First-principles data

[r2SCAN+rVV10] Hg₂BOF₃ (P2₁/m): crystal density = 7.22 g/cm³, energy relative to the most stable decomposition products = -18 meV per atom, cohesive energy E_c = 3.92 eV atom⁻¹